First-principles data

According to DFT (r2SCAN), Al2PdLaGe in I4mm, No. 107 has a second-order elastic constant C11 of 153 GPa, a second-order elastic constant C12 of 61.4 GPa, a second-order elastic constant C13 of 67.1 GPa, a second-order elastic constant C33 of 158 GPa, a second-order elastic constant C44 of 59.8 GPa and a second-order elastic constant C66 of 62.1 GPa.

According to DFT (r2SCAN), Cr2Tl2O7 in P-1, No. 2 has a second-order elastic constant C24 of -1.0 GPa, a second-order elastic constant C25 of 3.1 GPa, a second-order elastic constant C26 of 4.1 GPa, a second-order elastic constant C34 of -1.5 GPa, a second-order elastic constant C35 of 3.5 GPa and a second-order elastic constant C36 of 5.4 GPa.

According to DFT (r2SCAN), In2Mg in Immm, No. 71 has a second-order elastic constant C44 of 10.3 GPa, a second-order elastic constant C55 of 8.2 GPa and a second-order elastic constant C66 of 14.1 GPa.

According to r2SCAN+rVV10, Bi2CuF12 in P-1 has a second-order elastic constant C24 of 5.8 GPa, a second-order elastic constant C25 of 2.8 GPa, a second-order elastic constant C26 of 7.5 GPa, a second-order elastic constant C34 of 0.1 GPa, a second-order elastic constant C35 of -3.1 GPa and a second-order elastic constant C36 of 2.5 GPa.

According to r2SCAN+U, MoIn3O7 in P2_1, No. 4 has a second-order elastic constant C46 of 17.2 GPa.

According to r2SCAN+U, Ni2MgBiO6 in R3, No. 146 has a second-order elastic constant C15 of 1.8 GPa.

At the DFT (r2SCAN) level, La2BC2 in C2/m, No. 12 (remark: elastically unstable) shows a second-order elastic constant C11 of 195 GPa, a second-order elastic constant C12 of 47.7 GPa, a second-order elastic constant C13 of 37.2 GPa, a second-order elastic constant C22 of 207 GPa, a second-order elastic constant C23 of 29.9 GPa and a second-order elastic constant C33 of 288 GPa.

At the DFT (r2SCAN) level, Ni5PdPt4 in P4/mmm shows a second-order elastic constant C11 of 347 GPa, a second-order elastic constant C12 of 147 GPa, a second-order elastic constant C13 of 183 GPa, a second-order elastic constant C33 of 283 GPa, a second-order elastic constant C44 of 132 GPa and a second-order elastic constant C66 of 80.2 GPa.

According to DFT (r2SCAN), Co4Sc5Si10 in P4/mbm, No. 127 has a second-order elastic constant C11 of 273 GPa, a second-order elastic constant C12 of 73.1 GPa, a second-order elastic constant C13 of 75.8 GPa, a second-order elastic constant C33 of 257 GPa, a second-order elastic constant C44 of 63.6 GPa and a second-order elastic constant C66 of 83.6 GPa.

According to DFT (r2SCAN), CaPdSn2 in Cmcm has a second-order elastic constant C44 of 18.0 GPa, a second-order elastic constant C55 of 52.1 GPa and a second-order elastic constant C66 of 21.9 GPa.

At the DFT (r2SCAN) level, SmN in Fm-3m shows a second-order elastic constant C11 of 319 GPa, a second-order elastic constant C12 of 77.0 GPa and a second-order elastic constant C44 of 109 GPa.

According to DFT (r2SCAN), IrV in Cmcm, No. 63 has a second-order elastic constant C11 of 442 GPa, a second-order elastic constant C12 of 226 GPa, a second-order elastic constant C13 of 239 GPa, a second-order elastic constant C22 of 437 GPa, a second-order elastic constant C23 of 207 GPa and a second-order elastic constant C33 of 430 GPa.

At the r2SCAN+rVV10 level, CaSn2S4 in Pnma shows a second-order elastic constant C11 of 52.6 GPa, a second-order elastic constant C12 of 31.5 GPa, a second-order elastic constant C13 of 35.1 GPa, a second-order elastic constant C22 of 56.1 GPa, a second-order elastic constant C23 of 34.3 GPa and a second-order elastic constant C33 of 82.3 GPa.

According to r2SCAN+rVV10, YPS4 in P21/c has a second-order elastic constant C11 of 30.2 GPa, a second-order elastic constant C12 of 15.1 GPa, a second-order elastic constant C13 of 22.2 GPa, a second-order elastic constant C22 of 64.0 GPa, a second-order elastic constant C23 of 10.8 GPa and a second-order elastic constant C33 of 50.7 GPa.

At the DFT (r2SCAN) level, W6VTa in P4/mmm, No. 123 shows a second-order elastic constant C11 of 453 GPa, a second-order elastic constant C12 of 227 GPa, a second-order elastic constant C13 of 191 GPa, a second-order elastic constant C33 of 491 GPa, a second-order elastic constant C44 of 115 GPa and a second-order elastic constant C66 of 151 GPa.

At the r2SCAN+rVV10 level, C3H18ClLaNO13P3 in Cc shows a second-order elastic constant C11 of 72.2 GPa, a second-order elastic constant C12 of 9.0 GPa, a second-order elastic constant C13 of 24.8 GPa, a second-order elastic constant C22 of 43.0 GPa, a second-order elastic constant C23 of 16.8 GPa and a second-order elastic constant C33 of 65.5 GPa.